DFT results

the Si-terminated fluorite NiSi2(111) / 14.3 O atoms per nm² / Si-terminated fluorite NiSi2(111) junction, listed from the bottom up, close-packed rows parallel, the two leads aligned by r²SCAN (remark: an idealized interface; a lower structure may exist) => average Bader charge per O atom in the interlayer -1.69 e, shortest oxygen-silicon distance 1.59 angstrom, shortest oxygen-nickel distance 2.85 angstrom
(0001)-oriented NbSi2–O–NbSi2 sandwich with C40-structure leads and 6.7 interlayer atoms per nm², lower layer first, close-packed rows parallel by r²SCAN (remark: an idealized interface) => average Bader charge per O atom in the interlayer -1.56 e, shortest oxygen-silicon distance 1.64 angstrom, shortest oxygen-niobium distance 2.08 angstrom
bcc molybdenum (001) junction containing 6.7 oxygen atoms per square nanometre at the interface, lower layer first, close-packed rows parallel by r²SCAN (remark: an idealized interface) => average Bader charge per O atom in the interlayer -1.15 e, shortest oxygen-molybdenum distance 1.99 angstrom